{"formula": "Al3CuAg4", "sg": "P2/m", "case": "point defect V_{Ag}^0 (next to 4 Ag, 4 Al and 4 Cu), 32-atom cell", "xc": "r²SCAN", "density of states within about 0.4 eV of the Fermi energy [states/eV per atom]": 0.253}
{"formula": "Ba6O5F(010) surface", "sg": "C2/m", "case": "5.8 Å film", "xc": "r²SCAN", "computed bandgap energy [eV]": 0.0}